Q: What does r²SCAN on PBEsol geometries give for randomly distributed O interstitials in Ru in #194 (defect-to-lattice-site ratio 12.0:100)?
A: The rough proportion of the projected density of states (PDOS) at the Fermi energy due to ruthenium is 98 % and the rough proportion of the projected density of states (PDOS) at the Fermi energy due to oxygen is 2 %.

Q: What does r2SCAN meta-GGA give for an In atom (neighbours O at 2.06, 2.09, 2.11 and 2.12 Å; nearest metal Ga at 3.12 Å; 2.24 Å from the defect) at an O vacancy (charge +1; the missing O was bonded to 3 In; nearest metals In at 2.0 Å, In at 2.2 Å, In at 2.3 Å, Ga at 3.3 Å and Ga at 3.7 Å) in amorphous InGaZnO4 of low density (4.75 g/cm³) (remark: a learned potential made the glass; this form is never the stable one in HSE06)?
A: The s-orbital spin population in the atom's PAW sphere is 0.015 electrons, the p-orbital spin population in the atom's PAW sphere is 0.011 electrons and the local d spin magnetization in the PAW sphere is 0.005 electrons.

Q: What does HSE06 hybrid DFT give for O vacancy with added H near the amorphous HfO2/amorphous InGaZn4O7 interface (6.7 Å deep in a-InGaZn4O7, measured from interface 1) (remark: one site in one model; one charge is only metastable; the glass itself may hold the carrier; the passivant doesn't stay bonded at the defect; includes a wider rearrangement of the stack; its depth differs with its charge; this method missed its lab check)?
A: The (+3/+1) charge transition level above the VBM of amorphous InGaZn4O7 is 2.82 eV.

Task: estimate the r²SCAN+rVV10 result for one H2O molecule in vitreous Si4O5N2 (at the transition state in one cell's bottleneck window, ringed by 6 silicon, 1 nitrogen and 5 oxygen atoms, centered 1.91 Å from the nearest atom of the unperturbed matrix, closest approach 1.88 Å between hydrogen and oxygen) (remark: a learned potential made the glass; for the intact gas, which may also react with the glass).
Answer: highest harmonic frequency of the guest (host atoms fixed) 3790 cm-1, harmonic vibrational frequency of the guest's 2nd highest mode with the glass atoms frozen 3690 cm-1, harmonic vibrational frequency of the guest's 3rd highest mode with the glass atoms frozen 1600 cm-1, 4th largest harmonic wavenumber of the guest species with the host immobilized 740 cm-1, 5th largest harmonic wavenumber of the guest species with the host immobilized 600 cm-1 and 6th largest harmonic wavenumber of the guest species with the host immobilized 380 cm-1

Q: What does HSE06-D3(BJ)//r²SCAN+rVV10 give for the reaction BuPO3H2 → O2P(OH)Bu* + H* (by O-H scission, opening one of the surface's Si-Si bonds; BuPO3H2 = butylphosphonic acid) on Si(100)-2×1:H, with a single H on every dimer atom (1.18 nm² supercell) (remark: not checked against measurements)?
A: The reaction energy from the separated reactants to the adsorbed products is -1.14 eV.

Q: What does r²SCAN+rVV10 give for the 180° polarization domain wall on (10-10) in wurtzite-structure Al0.500Mg0.250Zr0.250N (inversion boundary IDB* with zigzag structure, one sample of random alloy disorder on 216 sites)?
A: The d_mean(Al) inside a domain is 1.918 Å, the d_mean(Mg) inside a domain is 2.086 Å, the d_mean(Zr) inside a domain is 2.093 Å, the mean bond length dav of Al in the domain-wall layer is 1.917 Å, the mean bond length dav of Mg in the domain-wall layer is 2.091 Å and the mean bond length dav of Zr in the domain-wall layer is 2.102 Å.

Q: What does rev-vdW-DF2 give for the reaction Al(acac)(CH3)2* → Al(acac)(CH3)* + CH3* on Al/Ir-terminated IrAl(110) (acac: acetylacetonate)?
A: The TS Al···C distance (bond cleavage) is 3.09 Å, the magnitude of the imaginary frequency at the transition state in the rigid-slab approximation is 138 cm-1, the q_ads(TS), net Bader charge is -0.93 e and the zero-point energy contribution to the forward activation barrier is -0.08 eV.

Task: estimate the RPBE + transition-state theory with r²SCAN vibrations result for iridium silicide (IrSi) in #62 (no deviation from stoichiometry) (remark: the same calculation in r2SCAN missed its lab check on diffusion in compounds; the perfect crystal would probably distort at 0 K; a lower path may exist; the crystal distorts easily, so it may depend on the cell; may not be converged with the cell's size).
Answer: activation energy for net-transport (non-tracer) diffusion of whole formula units along the c axis at 300 °C 3.79 eV, log10 of the mass-transport (not tracer) diffusion coefficient of whole formula units in cm²/s at 100 °C along the c axis -53.5, log10 of the mass-transport (not tracer) diffusion coefficient of whole formula units in cm²/s at 300 °C along the c axis -35.6 and log10 of the mass-transport (not tracer) diffusion coefficient of whole formula units in cm²/s at 400 °C along the c axis -30.6

Task: estimate the ωB97M-V//PBE0-D3(BJ) result for the gas-phase reaction [TiBr4]2 → 2 TiBr4 (remark: not checked against measurements; the dimer is a loose pair).
Answer: enthalpy of dissociation at 298 K 12.9 kJ/mol, reaction Gibbs free energy at 298 K and 1 bar -33 kJ/mol, reaction Gibbs free energy at 500 K and 1 bar -70 kJ/mol and reaction Gibbs free energy at 700 K and 1 bar -107 kJ/mol

Q: What does HSE06 ΔSCF on r²SCAN+rVV10 geometries give for an O atom (in a molecule with no bond to the surface; bonded to C and Si; one of 3 alike) of intact adsorbed SiPh(OMe)3 on amorphous SiO2 surface at a coverage of 4.1 Si-CH3 groups per nm² (0.69 nm⁻² coverage) (remark: not checked against measurements; one small patch, and a learned potential made the glass)?
A: The core-level O 1s binding-energy shift (relative to O bonded to C and Si in gaseous SiPh(OMe)3) is -0.80 eV.

Q: What does r²SCAN+rVV10 give for the reaction Ge2H6(g) → GeH3* + GeH3* (dissociative adsorption; GeH3 goes to the Si atom and GeH3 to the Ge atom) at two bonded surface atoms (bare Si and bare Ge) on H-covered Si(110) surface, apart from the reacting sites (1.25 nm² surface cell)?
A: The transition-state interatomic distance of the Ge–Si bond made in the reaction is 2.61 Å, the d(Ge–Ge) at the TS (bond formed) is 2.74 Å, the R(Ge-Ge) in the transition-state geometry, bond broken is 2.57 Å and the lower bound on the imaginary frequency of the transition state is 112 cm-1.

Task: estimate the ωB97X-D3(BJ) result for gaseous GeMe3(SiH3) (name: trimethyl(silyl)germane).
Answer: energy of zero-point vibrations 3.687 eV

Task: estimate the RPBE on rescaled r²SCAN geometries result for a suspended (100)-oriented film, 0.66 nm in thickness, of cobalt silicide (CoSi) in #198 (12 atomic layers thick, both Co/Si surface layers 0.87 Å above the subsurface Co/Si layer as cut) (remark: functionals differ widely on its moments).
Answer: maximum magnetic moment per atomic site 0.35 Bohr magnetons, lowest signed atom-resolved magnetic moment (positive along the largest moment) -0.01 Bohr magnetons and signed sum of atomic magnetic moments in the 12-atom cell 1.70 Bohr magnetons

Q: What does r²SCAN-D4//ωB97X-D3(BJ) give for the gas-phase ion-pair formation e⁻ + MoF5(NH2) → MoF5⁻ + NH2⁺ + e⁻ (remark: not checked against measurements)?
A: The thermodynamic threshold energy at 0 K is 10.62 eV.

Q: What does scalar-relativistic MP2 give for a free pair of neutral sulfur and cobalt atoms (energies in the center-of-mass system, collision at zero impact parameter, lowest state found) (remark: not checked against measurements)?
A: The internuclear separation at closest approach for E = 1 eV is 1.530 Å, the internuclear separation at closest approach for E = 3 eV is 1.462 Å, the internuclear separation at closest approach for E = 10 eV is 1.305 Å, the internuclear separation at closest approach for E = 100 eV is 0.874 Å, the internuclear separation at closest approach for E = 300 eV is 0.684 Å and the internuclear separation at closest approach for E = 1000 eV is 0.4703 Å.

Task: estimate the DFT (PBEsol) result for a rutile cell of 8 TiO2 formula units with substitution of 2 Sb for Ti and 2 N for O (stress-free monoclinic cell (Cm), most stable ordering examined, axes of the rutile prototype with a ≤ b, constant-strain values for one domain at 0 K) (remark: the same calculation in r2SCAN+rVV10 missed its lab check; functionals disagree on whether it's polar; the cell is polar, so this may be a frozen ferroelectric's response; undoped rutile TiO2 comes out much too soft).
Answer: average total (electronic + ionic) dielectric constant 156, static κ along the a axis 202, b-axis static k value 202 and c-axis static dielectric constant 62.9